We ran r²SCAN on the 121Sb Mössbauer effect in Ti2Ni2SnSb [R3m] and found that its isomer shift against InSb (Sb) is 2.82 mm/s, its quadrupole coupling (Sb) is 0.33 mm/s, its field gradient Vzz (Sb) is -0.76 ×10²¹ V/m² and its field gradient's asymmetry (Sb) is 0.00.